Computed values

| formula | space group | case | method | remark | result | measured |
|---|---|---|---|---|---|---|
| Zr4TaC4 | I4/m | (100) surface, 7.3 Å film | hybrid DFT (HSE06) | - | calculated E_gap 0.00 eV | - |
| Ni6SnSe2 | Cm, monoclinic | gallium-on-tin substitution (Ga_Sn), on 1 of 4 sublattice sites | DFT-PBEsol | - | electronic density of states near the Fermi level (within about 0.4 eV) 0.709 states/eV per atom | - |
| Ba2Al (110) | C2/m, monoclinic | t_film = 8.8 Å | hybrid DFT (HSE06) | doubtful: a label or description may not fit the structure that was computed | work function Φ 2.26 eV | - |
| In4GaP3Sb2 | F222, orthorhombic | selenium-on-antimony substitution (Se_Sb), on 1 of 6 sublattice sites | mBEEF | - | calculated energy separation between the highest filled and lowest empty states 0.000 eV | - |
| CoNi2 | C2/c | - | GAM | - | electronic density of states near the Fermi level (within about 0.2 eV) 1.148 states/eV per atom; electron spin polarization in an energy window around EF -76.34 %; highest spin magnetic moment among all atomic sites 1.905 μB | - |
| MnPtSe2S2 | P2/m, monoclinic | - | MACE-MPA-0 (machine-learned potential) | not the ground state; doubtful: it includes the strain energy of another functional's geometry | formation energy from the elements -0.41 eV per atom | - |
| Ag2SnTe3 (110) | Cmc21, orthorhombic | t_film = 6.7 Å | DFT-PBEsol | - | calculated E_gap 0.50 eV | bulk Ag2SnTe3 (phase not stated): band gap = 0.08 eV (electrical) |
| B5N4P (100) | I-4, tetragonal | t_film = 6.0 Å | hybrid DFT (HSE06) | - | average nearest-neighbour interatomic distance 1.511 Å; z_max − z_min of the slab's atomic positions 5.205 Å; minimum nearest-neighbour distance 1.376 Å | - |
| La6P3As2Bi | P-1, triclinic | neutral vacancy on the arsenic sublattice (V_As), 36-site supercell, all Δμ = 0 relative to the elemental phases | DFT (r2SCAN) | - | formation energy 3.27 eV | - |
| Ta2CSi | P63/mmc, hexagonal | neutral vacancy on the tantalum sublattice (V_Ta), 32-site supercell, all Δμ = 0 relative to the elemental phases | DFT (r2SCAN) | - | formation energy 3.50 eV | - |
| Ca2Ir4ZnGa3 | P-4m2, tetragonal | - | MACE-MPA-0 (machine-learned potential) | - | Hill shear modulus 30.19 GPa; Young's modulus E in the Hill approximation 82.71 GPa; c11 140.7 GPa; c12 71.14 GPa; c13 97.63 GPa; c33 147.0 GPa | - |
| IrO2 | Pa-3 | Br substituting for O, 6.25% Br | HISS | - | electronic density of states near the Fermi level (within about 0.4 eV) 0.291 states/eV per atom | - |